DFT results

Crystal  Symmetry  Case  Theory  Remark  Result
SnPbS2  R-3m, No. 166  -  MACE-MPA-0 (machine-learned potential)  without LO-TO splitting  highest phonon wavenumber at q = 0 (without LO–TO splitting) 218 1/cm
InAl3AsSb3  Cm, No. 8  +3% biaxial strain in the (001) plane  SevenNet-0 (machine-learned potential)  -  strain energy 10.69 meV atom⁻¹; mean in-plane normal stress in the tension-positive convention 1.888 GPa
HfAuZn2  F-43m  on the lattice of HfPdZn2  PBEsol  -  dimensionless electron–phonon coupling λ_el-ph 0.571; electronic mean free path at T = 300 K 5.082 nm
BaMgC2O6  R-3, No. 148  -  PBEsol  -  conduction-band effective mass 1.01 m0